DFT results

[harmonic transition-state theory on RPBE//rev-vdW-DF2] reaction AlH3(N(CH3)3)* → AlH3* + N(CH3)3* on Al-terminated Al3Ti(110) precovered with 3.6 N(CH3)2 per nm², slab cell with a surface area of 1.4 nm² (remark: an adsorbed state may be short-lived; it may split as it lands; getting through the layer probably has a higher barrier; no saddle, as the path falls straight to the products; may be too fast, as any rise to the separated fragments isn't counted; the reactant is unbound in this method, so this means little): log10 of the forward rate coefficient in s⁻¹ at 200 °C = 4.9, log10 of the forward rate coefficient in s⁻¹ at 300 °C = 5.9, log10 of the forward rate coefficient in s⁻¹ at 400 °C = 6.6
[harmonic transition-state theory on RPBE//rev-vdW-DF2] the reaction Rh(EtCp)(cod)* + O* → Rh(cyclo[CCH2CH2CHCHCH2CH2CH])(EtCp)* + OH* on Rh(211), cod: 1,5-cyclooctadiene (remark: an adsorbate's ring lies on the surface, and has nearly left its metal): log10 of the forward rate coefficient in s⁻¹ per surface site at 200 °C, for unit coverages of the reactants = 3.6, log10 of the forward rate coefficient in s⁻¹ per surface site at 300 °C, for unit coverages of the reactants = 5.3, log10 of the forward rate coefficient in s⁻¹ per surface site at 400 °C, for unit coverages of the reactants = 6.5, log10 of the backward rate constant in site⁻¹ s⁻¹ at 300 °C and unit coverages = -7.1
[harmonic transition-state theory on r²SCAN+rVV10//rev-vdW-DF2] reaction HI* → H* + I* on Ir(111) precovered with 2.5 Me-amd per nm², 1.61 nm² cell, Me-amd: N,N'-dimethylacetamidinate (remark: the same calculation in rev-vdW-DF2 missed its lab check on clean surfaces' barriers; the saddle is mainly another motion than the bond's breaking): log10 of the forward rate coefficient in s⁻¹ at 200 °C = 10.5, log10 of the forward rate coefficient in s⁻¹ at 300 °C = 11.0, log10 of the forward rate coefficient in s⁻¹ at 400 °C = 11.3, log10 of the backward rate constant in site⁻¹ s⁻¹ at 300 °C and unit coverages = -5.6
[harmonic transition-state theory on rev-vdW-DF2] elementary step CH3CH2OH* → CH3CH2O* + H* on Cl-covered Mo(110) with 8.9 preadsorbed Cl atoms per nm², slab cell with a surface area of 1.12 nm² (remark: this method missed its lab check on clean surfaces' barriers): log10 of the forward rate coefficient in s⁻¹ at 200 °C = 4.2, log10 of the forward rate coefficient in s⁻¹ at 300 °C = 5.3, log10 of the forward rate coefficient in s⁻¹ at 400 °C = 6.1, log10 of the probability of reaction per impinging gas molecule at 300 °C, provided the layer does not block it = -8.2
[harmonic transition-state theory on rev-vdW-DF2] surface reaction CHCNH_ads → CHCN_ads + H_ads on CoSi2(110), Co/Si termination (remark: this method missed its lab check on barriers): log10 of the forward rate coefficient in s⁻¹ at 200 °C = 5.3, log10 of the forward rate coefficient in s⁻¹ at 300 °C = 6.7, log10 of the forward rate coefficient in s⁻¹ at 400 °C = 7.7, log10 of the backward rate constant in site⁻¹ s⁻¹ at 300 °C and unit coverages = 5.2
[harmonic transition-state theory on RPBE//rev-vdW-DF2] the reaction CH3CH(CH3)NC(CH2)NC(CH2)CH3* → CH3C(CH2)NC(CH2)NC(CH3)CH3* + H* on Al/Cu-terminated η2-CuAl(001) (axes b < c < a): log10 of the forward rate coefficient in s⁻¹ at 200 °C = -0.3, log10 of the forward rate coefficient in s⁻¹ at 300 °C = 2.0, log10 of the forward rate coefficient in s⁻¹ at 400 °C = 3.7, log10 of the backward rate constant in site⁻¹ s⁻¹ at 300 °C and unit coverages = 8.1
[harmonic transition-state theory on rev-vdW-DF2] decomposition of surface-bound SiH2SiH2SiH2 to surface-bound SiH2SiH2 and SiH2 on silicon-terminated Mo5Si3(110) (remark: this method missed its lab check on barriers; the saddle has no imaginary mode on a rigid slab): log10 of the forward rate coefficient in s⁻¹ at 200 °C = 3.9, log10 of the forward rate coefficient in s⁻¹ at 300 °C = 5.5, log10 of the forward rate coefficient in s⁻¹ at 400 °C = 6.5, log10 of the backward rate constant in site⁻¹ s⁻¹ at 300 °C and unit coverages = 6.8
[harmonic transition-state theory on optB88-vdW//rev-vdW-DF2] reaction Si2H6* → 2 SiH3* on Ni/Si-terminated NiSi(111) precovered with 0.6 iPr-dad per nm², 1.54 nm² cell, iPr-dad: 1,4-diisopropyl-1,4-diazabutadiene (remark: the same calculation in rev-vdW-DF2 missed its lab check on clean surfaces' barriers; an adsorbed state may be short-lived): log10 of the forward rate coefficient in s⁻¹ at 200 °C = 7.5, log10 of the forward rate coefficient in s⁻¹ at 300 °C = 8.4, log10 of the forward rate coefficient in s⁻¹ at 400 °C = 9.0
[harmonic transition-state theory on RPBE//rev-vdW-DF2] SiH2I2* → SiH2I* + I* over Si-terminated Mo3Si(110) in the presence of 3.0 CO per nm², slab cell with a surface area of 1.35 nm² (remark: it may split as it lands): log10 of the forward rate coefficient in s⁻¹ at 200 °C = 10.5, log10 of the forward rate coefficient in s⁻¹ at 300 °C = 10.9, log10 of the forward rate coefficient in s⁻¹ at 400 °C = 11.1
[harmonic transition-state theory on r²SCAN+rVV10//rev-vdW-DF2] W(CH3)6* dissociation to W(CH2)(CH3)5* + H* on the (112) face of Si-terminated tetragonal WSi2 carrying 3.2 N(CH3)2 per nm², slab cell with a surface area of 1.24 nm² (remark: the same calculation in rev-vdW-DF2 missed its lab check on clean surfaces' barriers; may be too fast, as any rise to the separated fragments isn't counted): log10 of the forward rate coefficient in s⁻¹ at 200 °C = -2.0, log10 of the forward rate coefficient in s⁻¹ at 300 °C = 0.6, log10 of the forward rate coefficient in s⁻¹ at 400 °C = 2.5, log10 of the probability of reaction per impinging gas molecule at 300 °C, provided the layer does not block it = -10.9
[harmonic transition-state theory on r²SCAN+rVV10//rev-vdW-DF2] cyclo[CH(SiI3)CHCHCHCH](ads) → cyclo[CH(SiI2)CHCHCHCH](ads) + I(ads) on Mo/Si-terminated MoSi2(110) (tetragonal phase) (remark: the same calculation in rev-vdW-DF2 missed its lab check on barriers; an earlier saddle may be higher): log10 of the forward rate coefficient in s⁻¹ at 200 °C = 9.4, log10 of the forward rate coefficient in s⁻¹ at 300 °C = 9.8, log10 of the forward rate coefficient in s⁻¹ at 400 °C = 10.0, log10 of the backward rate constant in site⁻¹ s⁻¹ at 300 °C and unit coverages = -3.2, log10 of the reactive sticking coefficient at 300 °C = 0.0
[harmonic transition-state theory on r²SCAN+rVV10//rev-vdW-DF2] reaction Ru(PhEt)* + O* → Ru(cyclo[C(CH2CH2)CHCHCHCHCH])* + OH* on Ru(10-15), PhEt: ethylbenzene (remark: the same calculation in rev-vdW-DF2 missed its lab check on barriers; an adsorbate's ring lies on the surface, and has nearly left its metal): log10 of the forward rate coefficient in s⁻¹ per surface site at 200 °C, for unit coverages of the reactants = -7.0, log10 of the forward rate coefficient in s⁻¹ per surface site at 300 °C, for unit coverages of the reactants = -3.6, log10 of the forward rate coefficient in s⁻¹ per surface site at 400 °C, for unit coverages of the reactants = -1.2
[harmonic transition-state theory on r²SCAN+rVV10//rev-vdW-DF2] the reaction HCO* → CH* + O* on Al-terminated Ni2Al3(10-11) (remark: the same calculation in rev-vdW-DF2 missed its lab check on barriers): log10 of the forward rate coefficient in s⁻¹ at 200 °C = 5.7, log10 of the forward rate coefficient in s⁻¹ at 300 °C = 7.1, log10 of the forward rate coefficient in s⁻¹ at 400 °C = 8.1, log10 of the backward rate constant in site⁻¹ s⁻¹ at 300 °C and unit coverages = -12.8
[harmonic transition-state theory on RPBE//rev-vdW-DF2] reaction Sc(MeCp)3* → Sc(MeCp)2* + (MeCp)* on Al/Sc-terminated Al3Sc(111) precovered with 6.9 CH3 per nm², slab cell with a surface area of 2.03 nm² (remark: only an estimate, as no saddle converged; may be too fast, as any rise to the separated fragments isn't counted; the reactant is unbound in this method, so this means little): log10 of the forward rate coefficient in s⁻¹ at 200 °C = -18.2, log10 of the forward rate coefficient in s⁻¹ at 300 °C = -12.9, log10 of the forward rate coefficient in s⁻¹ at 400 °C = -9.1
[harmonic transition-state theory on r²SCAN+rVV10//rev-vdW-DF2] AlH3* → AlH2* + H* on Pt(111) (remark: the same calculation in rev-vdW-DF2 missed its lab check on barriers): log10 of the forward rate coefficient in s⁻¹ at 200 °C = 13.0, log10 of the forward rate coefficient in s⁻¹ at 300 °C = 13.1, log10 of the forward rate coefficient in s⁻¹ at 400 °C = 13.1, log10 of the reactive sticking coefficient at 300 °C = 0.0
[harmonic transition-state theory on rev-vdW-DF2] Al(N(CH3)2)2(EtCp)* → Al(N(CH3)2)2* + (EtCp)* step on Al-terminated NiAl(100) (remark: this method missed its lab check on barriers; an adsorbate's ring lies on the surface, and has nearly left its metal; the barrier may be far too high, as the path may not begin at the reactant's lowest pose; an earlier saddle may be higher; no saddle was found on the path): log10 of the forward rate coefficient in s⁻¹ at 200 °C = 10.5, log10 of the forward rate coefficient in s⁻¹ at 300 °C = 11.6, log10 of the forward rate coefficient in s⁻¹ at 400 °C = 12.4